Q: What does LC-ωPBE-D3(BJ)/SMD//B3LYP-D4 with no outer waters give for the aqueous conversion of [CrCl2(OH)3(H2O)]²⁻ (octahedral, quartet) to [CrCl2(OH)3]²⁻ (square pyramidal, quartet) (balanced by liquid water) (remark: not checked against measurements)?
A: The standard Gibbs energy difference (products − reactants) at 25 °C is 10.3 kJ mol⁻¹.

Q: What does r2SCAN with spin–orbit coupling + Boltzmann transport with a constant mean free path give for Ni2HfSb (P6_3/mmc, #194) (r2SCAN structure) (remark: not checked against measurements)?
A: The three-axis-averaged transverse orbital Δρ/ρ(0) at Bℓ = 100 T nm (ℓ the mean free path) is 1.3 %, the three-axis-averaged transverse orbital Δρ/ρ(0) at Bℓ = 1000 T nm (ℓ the mean free path) is 38 %, the orbital contribution to the longitudinal magnetoresistance at Bλ = 100 T nm, averaged over x, y and z is 0.36 % and the orbital contribution to the longitudinal magnetoresistance at Bλ = 1000 T nm, averaged over x, y and z is 11 %.

Q: What does PBE0-D3(BJ)//ωB97X-D3(BJ) give for gaseous RuHF (name: fluorohydridoruthenium) (remark: a ground state's spin is unsure)?
A: The E(triplet) − E(quintet) is 0.26 eV.

Q: What does B2GP-PLYP-D3(BJ)//ωB97X-D3(BJ) give for the gas-phase dissociative electron attachment e⁻ + Si(OH)2(OMe) → Si(OH)2 + OCH3⁻ (remark: not checked against measurements)?
A: The thermochemical reaction threshold ΔE(0 K) is 1.39 eV.

Q: What does r2SCAN give for an O vacancy (charge +1; the missing O was bonded to 3 In and 1 Ga; nearest metals In at 2.3 Å, Ga at 2.3 Å, In at 2.4 Å, In at 2.5 Å and In at 3.6 Å) in a-InGaZnO4 (low density, 4.75 g/cc) (remark: not checked against measurements; a learned potential made the glass; this form is never the stable one in HSE06)?
A: The rms EPR linewidth ΔB_rms (whole pattern, In, Ga and H hyperfine structure) is 267.1 mT, the overall ESR hyperfine broadening from In, Ga and H nuclei (standard deviation σ, single dominant nucleus excluded) is 103.6 mT and the spin participation ratio (as a fraction of a cell of about 170 atoms) is 0.062.

Q: What does LDA on r2SCAN+rVV10 geometries give for w-Al0.833Zn0.083Hf0.083N with a 180° domain wall on (10-10) (the zigzag inversion boundary IDB*, one random arrangement of 216 sites) (remark: not checked against measurements)?
A: The EDW is 219 mJ/m² and the average domain wall migration barrier per unit area for a one-step advance of a flat wall is 351 mJ/m².

Task: estimate the r2SCAN + Landauer transport result for the Σ25 (534)[11-2] symmetric tilt grain boundary in fcc Rh (remark: this method missed its lab check; may not be converged).
Answer: ASR (area-specific resistance) 0.384 fΩ m², 1 − T̄ (T̄ = mean electron transmission probability) 46.3 % and Landauer conductance divided by cross-sectional area 1.206 ×10¹⁵ S/m²

Q: What does r2SCAN give for the N_i–S_Si pair in c-Si (charge +1, Cs symmetry, local vibrational mode: the highest of 3)?
A: The harmonic wavenumber shift Δν for ¹⁵N-for-¹⁴N substitution at the defect's nitrogen atom is -28.7 cm^-1.

Q: What does transition-state theory with Eckart tunneling on ωB97M-V//ωB97X-D3(BJ) (ωB97X-V for some structures) give for the gas-phase addition of CH3OH to MoOCl4 to form Mo(CH3O)(OH)Cl4 (remark: not checked against measurements; may be far slower at low pressure)?
A: The log10 per-collision reaction probability (HPL, 100 °C) is -18.8, the log10 per-collision reaction probability (HPL, 200 °C) is -16.1, the log10 per-collision reaction probability (HPL, 300 °C) is -14.2 and the log10 per-collision reaction probability (HPL, 400 °C) is -12.9.

Task: estimate the ωB97M-V/SMD//B3LYP-D4 with no outer waters result for [NbO(HPO4)(OH)2(H2O)]- (solvent: water) (distorted octahedral, singlet, ligand bound by 2 phosphoryl O, protonated at phosphoryl O; ligand, in any protonation state: phosphate).
Answer: Wiberg bond order from Nb to the ligand's phosphoryl O 0.45, WBI(Nb–O_oxo) 1.81, minimum niobium–hydroxide Wiberg bond index 0.84, largest Wiberg index between niobium and any coordinated OH⁻ 0.85 and Nb–OH2 Wiberg bond index 0.14

Task: estimate the LAK on r2SCAN geometries result for an In atom (neighbours O at 2.04, 2.16 and 2.16 Å; nearest metal Ga at 2.88 Å; 1.89 Å from the defect) with the most spin in its sphere at an O vacancy (charge +1; the missing O was bonded to 1 In, 1 Ga and 1 Zn; nearest metals In at 1.9 Å, Zn at 2.0 Å, Ga at 2.6 Å, Ga at 3.7 Å and Ga at 3.9 Å) in amorphous mixed oxide of indium, gallium and zinc in the atomic proportions 1:2:1 (remark: not checked against measurements; a learned potential made the glass; the isotropic part lacks core polarization; this form is never the stable one in HSE06).
Answer: A_iso(¹¹⁵In) 5823 MHz, ¹¹⁵In hyperfine interaction along the principal axis of weakest coupling 5713 MHz, principal ¹¹⁵In hyperfine coupling constant of intermediate magnitude 5715 MHz and ¹¹⁵In HFCC (largest-magnitude principal component) 6042 MHz

Q: What does HSE06 on r2SCAN geometries give for a Ga atom (bonded to 5 O; 3.69 Å from the defect) at an O vacancy (charge +2; the missing O was bonded to 1 In, 1 Ga and 2 Zn; nearest metals Zn at 1.9 Å, Ga at 2.0 Å, In at 2.0 Å, Zn at 2.7 Å and Zn at 3.7 Å) in amorphous mixed oxide of indium, gallium and zinc in the atomic proportions 2:1:1 (remark: such values missed their lab check; a learned potential made the glass; includes a lasting rearrangement of the glass)?
A: The ⁷¹Ga QCC (C_Q) is -18.6 MHz.

Q: What does HSE06 on r2SCAN+rVV10 geometries give for monoclinic (P21/c) HfO2 with W on 6.25% of the cation sites and compensating vacancies on 3.12% of the cation sites (stress-free, one quasi-random Hf29W2O64 cell) (remark: not checked against measurements)?
A: The E_HOMO − E_HOMO(polar Pca2_1 phase), anion-aligned is -0.02 eV and the anion-aligned conduction band edge, with the polar Pca21 phase's conduction band edge as zero is -0.03 eV.

Q: What does rev-vdW-DF2 give for the reaction Ni(dmap)* + H* → Ni* + Hdmap* on Ni/Si-terminated NiSi(111) (Hdmap: 1-dimethylamino-2-propanol, dmap: 1-dimethylamino-2-propoxide) (remark: this method puts whole depositions too far uphill)?
A: The reaction energy E_rxn, non-interacting separate adsorbates is 1.74 eV.

Q: What does HISS give for an O vacancy with added NH near the interface of amorphous SiO2 on amorphous InGaZnO4 (model 2) (1.3 Å into the amorphous InGaZnO4 from interface 2) (remark: one site in one model; a lower structure may be missing; includes a wider rearrangement of the stack; an unsure charge correction; not checked against measurements)?
A: The passivation reaction energy, atom exchange with N2 and H2 molecules, negative for an exothermic reaction, with the Fermi level at mid-gap of amorphous InGaZnO4 is 1.49 eV and the NH3 passivation energy with H2 as by-product, negative when exothermic, Fermi level mid-gap in amorphous InGaZnO4 is 2.72 eV.

Task: estimate the ωB97M-V//ωB97X-D3(BJ) result for the gas-phase dissociation Mg(allyl)2⁺ → Mg(allyl)⁺ + allyl (remark: not checked against measurements).
Answer: D(0 K) 1.59 eV